With vdW-DF2, we obtain for a two-dimensional crystal of orthorhombic SnLiBr3 in Cmc2_1, orthorhombic (2 monolayers) an electron affinity χ of 4.43 eV.

With DFT (PBEsol), we obtain for a neutral Ca vacancy in rhombohedral Nb3TaCa3N8 in R-3m, rhombohedral (30-atom supercell) a DOS near E_F (about ±0.4 eV) of 0.206 states/eV per atom.

Calculations on triclinic Al2Cu2ZnTe6 in P1, triclinic with DFT (r2SCAN) yield an E_f of -0.35 eV per atom.

With DFT (PBEsol), we obtain for a neutral H vacancy (4-fold site) in tetragonal NaFrH2 in P4/nmm, tetragonal (32-atom supercell, referenced to the pure elements) a formation energy of 0.93 eV.